{"formula": "GeCO4", "sg": "P4/nbm", "xc": "MACE-MPA-0 (machine-learned potential)", "formation energy [eV per atom]": -0.91}